Simulation summary

Within transition-state theory on r2SCAN+rVV10 (no better than guessing on published processes), the initial uptake of tricarbonyl(trimethylenemethane)ruthenium after the inhibitor CF3COOH (100 Pa; a layer with a one-molecule gap in each cell wherever it stays) on bare Ru(0001) vs. a-SiO$_{2}$ (4.1 OH/nm²) (at 10 Pa precursor) (remark: this method missed its lab check on sticking probabilities; first steps on ideal surfaces, not a film's selectivity; one patch of a glass that a learned potential made; the reference surface relaxed to a lower form; the slab has a lower form; this approach missed its lab check on selectivity) is found to have a base-10 logarithm of the uptake rate on Ru(0001) relative to SiO$_{2}$ at 150 °C of -18.3.